{"formula": "HCOOH(a) → HCO(a) + OH(a) on Mo(321) precovered with 3.0 × 10¹⁴ (CH₃)₃CN/cm²", "case": "in-plane cell area 1.67 nm²", "xc": "r2SCAN+rVV10//rev-vdW-DF2", "remark": "the same calculation in rev-vdW-DF2 missed its lab check on clean surfaces' barriers; the layer has a lower arrangement that the search missed; counts from the reactant's rearranged layer; the top may be too high, as its layer is in a higher form than the reactant's; the search may have missed a lower arrangement of the layer", "reverse Ea relative to isolated adsorbed products [eV]": 2.40}